Simulation summary

Calculations on monoclinic Rb₂Ag₂SiS₄ in C2/c with r²SCAN+rVV10 yield a band centre from the valence band top (filled shells, S 3p) of -2.36 eV. Calculations on monoclinic AcCuMgSe₃ in P2₁/m with DFT-r2SCAN yield a band centre from the valence band top (filled shells, Se 4p) of -2.85 eV. With r²SCAN+rVV10, we obtain for monoclinic CsTl₂In₃I₆ in C2/m a band centre from the valence band top (filled shells, In 5s) of -3.07 eV, an electrons per atom (filled shells, In 5p) of 1.0, an electrons per atom (filled shells, I 5p) of 5.3 and a band centre from the valence band top (filled shells, I 5p) of -2.20 eV. Calculations on monoclinic Rb₂BiScTe₄ in P2/m with r²SCAN+rVV10 yield a band centre from the valence band top (filled shells, Sc 3d) of -1.58 eV, an electrons per atom (filled shells, Te 5s) of 1.8, a band centre from the valence band top (filled shells, Te 5s) of -10.04 eV, an electrons per atom (filled shells, Te 5p) of 4.8 and a band centre from the valence band top (filled shells, Te 5p) of -1.55 eV. With r²SCAN+rVV10, we obtain for monoclinic RbSrSbS₄ in P2₁/m a band centre from the valence band top (filled shells, S 3p) of -1.52 eV. Calculations on wurtz-kesterite Li₂CoSnS₄ with DFT-r2SCAN yield a band centre from the valence band top (filled shells, S 3p) of -2.46 eV. With r²SCAN+rVV10, we obtain for Tl2PdI2Cl2 in Pmm2 a band centre from the valence band top (filled shells, I 5p) of -1.93 eV, an electrons per atom (filled shells, Cl 3p) of 5.4 and a band centre from the valence band top (filled shells, Cl 3p) of -2.97 eV. With r²SCAN+rVV10, we obtain for monoclinic Ga₄SnTe₇ in Pc a band centre from the valence band top (filled shells, Sn 5p) of -2.29 eV, an electrons per atom (filled shells, Te 5s) of 1.7, a band centre from the valence band top (filled shells, Te 5s) of -10.74 eV, an electrons per atom (filled shells, Te 5p) of 4.2 and a band centre from the valence band top (filled shells, Te 5p) of -2.28 eV.